DFT results

r²SCAN gives Ca2Al4SeS7 in Pm an average electron effective mass of 0.81 m0.
GGA-PBEsol predicts that LuZrSbO6 in P312 has an average electron effective mass of 0.45 m0.
r²SCAN+D3(BJ)-ATM gives La4Lu2O9 in #164 (remark: doubtful) an average electron effective mass of 1.57 m0.
r²SCAN+rVV10 gives ScInAl2O6 in #164 an average electron effective mass of 0.46 m0.
SOGGA predicts that CsRbPdH4 in #118 has an average electron effective mass of 1.10 m0.
HSE predicts that CdZn3Se3Te in #156 has an average electron effective mass of 0.12 m0.
GGA-PBEsol gives MgSc2HfO6 in #146 (remark: doubtful) an average electron effective mass of 2.12 m0.
DFT-LDA gives ordered Ba0.5Sr0.5O2 in #47 (1 + 1 superlattice) an average electron effective mass of 0.72 m0.
HSE predicts that AlGa3SbAs3 in Pm has an average electron effective mass of 0.11 m0.
GGA-PBEsol predicts that Ca2GeO4 in #55 has an average electron effective mass of 0.39 m0.
r²SCAN gives Mg2Si2P3Sb in #5 an average electron effective mass of 0.32 m0.
EV93 gives LiLa2C3O9F in #187 an average electron effective mass of 4.10 m0.
HSE12 predicts that KNa2P in #225 has an average electron effective mass of 0.16 m0.
DFT-LDA predicts that MgPbSeS in #1 has an average electron effective mass of 0.32 m0.
r²SCAN predicts that Sr2CdS3 in Immm has an average electron effective mass of 0.29 m0.
r²SCAN gives Li2GeSe3 in #44 an average electron effective mass of 0.36 m0.